DFT results

* Al1 Fe1 Mn1 Mo1 (F-43m): vdW-DF-C09 density of states within about 0.2 eV of the Fermi level 0.416 states/eV per atom, mean Fermi velocity 2.029 10⁵ m/s, shear modulus (Hill average) 133.7 GPa, Young's modulus (Hill average) 341.6 GPa, elastic constant C11 420.6 GPa, elastic constant C12 172.9 GPa
* Au2 Ga1 Zn1 (P6_3/mmc), at 7.5 GPa: vdW-DF3-opt2 density of states within about 0.2 eV of the Fermi level 0.189 states/eV per atom
* Cu1 Pd2 Pt3 (P-3m1), at 6 GPa: r2SCAN meta-GGA density of states within about 0.2 eV of the Fermi level 1.410 states/eV per atom
* Al4 Fe3 Mn2 (P-3m1): PBEsol+SOC density of states within about 0.2 eV of the Fermi level 0.888 states/eV per atom, largest spin moment on one atom 1.698 μB, largest orbital moment on one atom, in size 0.044 μB